{"formula": "Ir3Cu2", "sg": "R-3m", "case": "(10-11) face, 4.6 Å film", "xc": "r2SCAN+SOC", "remark": "doubtful: it includes the strain energy of another functional's geometry", "surface energy [J/m²]": 2.5}
{"formula": "RhAsP", "sg": "P21/c", "case": "(001) surface, 8.2 Å film", "xc": "optB86b-vdW", "remark": "doubtful: it includes the strain energy of another functional's geometry", "surface energy [J/m²]": 1.5}
{"formula": "PdNi5Se8", "sg": "F-43m", "xc": "mBEEF", "density of states within about 0.4 eV of the Fermi level [states/eV per atom]": 0.553}
{"formula": "Nb5PdSe8", "sg": "P1", "case": "close pair", "xc": "PET-OMat-S (machine-learned potential)", "interaction energy of the pair (negative for attraction) [eV]": -0.115}